Simulation summary

When C bound to the Ti vacancy in N1 Ti2 (P4<sub>2</sub>/mnm) (C coordinated by 6 Ti and 1 N) is calculated with PBEsol on rescaled r²SCAN geometries (remark: not checked against measurements; the lowest interstitial has a host atom off its site, which may take a high barrier to reach; in the undisturbed crystal it would dissolve less, bind to vacancies much more strongly and perhaps move faster), the binding energy of interstitial C to the vacancy (positive if they attract, without zero-point energy) is 0.21 eV and the binding energy of interstitial C to the vacancy (positive if they attract, with zero-point energy from r2SCAN) is 0.21 eV.

We ran PBEsol on rescaled r²SCAN geometries on C trapped at a vacancy of Si in TiSi2 (Fddd) (C next to 3 Si and 1 Ti) (remark: not checked against measurements) and found that its binding energy of interstitial C to the vacancy (positive if they attract, without zero-point energy) is 1.43 eV and its binding energy of interstitial C to the vacancy (positive if they attract, with zero-point energy from r2SCAN) is 1.43 eV.

We ran r²SCAN on C bound to the N vacancy in N1 Ta1 (P-6m2) (carbon with 6 Ta in its first coordination shell) (remark: not checked against measurements) and found that its binding energy of interstitial C to the vacancy (positive if they attract, without zero-point energy) is 9.56 eV and its binding energy of interstitial C to the vacancy (positive if they attract, with zero-point energy) is 9.60 eV.